DFT results

[r²SCAN+rVV10] HfCl₄ on bare h-La₂O₃(0001), non-dissociative adsorption, θ = 0.83 nm⁻²: min. d(Cl–La), adsorbate Cl to surface La = 3.18 Å, min. d(Hf–O), adsorbate Hf to surface O = 1.89 Å, largest change in d(Hf–Cl) from the free to the adsorbed molecule = 0.237 Å
[r²SCAN] amorphous 1:1:2 indium-gallium-zinc oxide, In atom (bonded to 6 O; 3.61 Å from the defect) at an O vacancy (charge 0; the missing O was bonded to 1 In, 1 Ga and 2 Zn; nearest metals Zn at 1.6 Å, In at 1.9 Å, Zn at 2.3 Å, Ga at 2.5 Å and Zn at 3.2 Å) (remark: such values missed their lab check, which had only other elements; a learned potential made the glass; it may ionize in a larger cell; includes a lasting rearrangement of the glass): ¹¹⁵In nuclear quadrupole coupling constant (C_Q) = 167 MHz, ηQ = 0.87